{"compound": "rutile vanadium(IV) oxide", "space_group": "#136", "system": "+2% [110] uniaxial strain", "method": "r2SCAN", "average DOS within approximately ±0.2 eV of the Fermi level [states/eV per atom]": 0.461, "near-EF spin polarization [%]": 100, "highest spin moment of any atom [Bohr magnetons]": 0.991, "elastic strain energy [meV atom⁻¹]": 5.460, "uniaxial stress σ (positive in tension) [GPa]": 8.734}